Computed values

W at the Ir/TiN coincidence phase boundary with (111) planes facing each other and N-terminated TiN, most stable interstitial site, solute density one per 1.02 nm², cells matched 16:13 at the surfaces, in-plane twist 13.9°, TiN strains 0.8% and 0.8% by r²SCAN (remark: not checked against measurements; an idealized interface, with no sites tried inside the TiN) => energy change on moving the solute from a substitutional site in bulk Ir to the segregation site -0.50 eV
beta-Si3N4 [P63/m], Hg on Si's site, charge 0, spin 1, about Cs symmetry, nucleus: Si with 4 N at 1.72 to 1.73 Å, 1.73 Å from the atom with the most spin by HSE06 (remark: the isotropic part lacks core polarization) => ²⁹Si isotropic hyperfine coupling constant 13.6 MHz, anisotropic ²⁹Si hyperfine constant b (A∥ = a + 2b) -0.23 MHz